DFT results

orthorhombic MnGe₃S₂Se₂ in Imm2, no. 44, (001)-plane biaxial strain: +1.5% | DFT (PBE) | net magnetic moment: 0.62 μB per atom
TaNbN2 in Imm2 | MACE-MPA-0 (machine-learned potential) (remark: without LO-TO splitting) | highest zone-center phonon frequency: 557 cm⁻¹
Pb2ZrTiO6 in Fm-3m | DFT (PBE) | hole mass (harmonic mean over directions): 0.451 m_e
V3Nb3Si2 in R32 | DFT (PBEsol) | density: 6.989 g/cm³ | mean distance to the nearest neighbour: 2.503 Å | lattice constant a: 6.891 Å | lattice constant c: 8.453 Å | mean distance from the V site to its 14 nearest neighbours: 2.830 Å